We ran PET-MAD-S 1.6+D3(BJ) (machine-learned potential) on Br2CsK (No. 166) and found that its bulk modulus B is 14 GPa.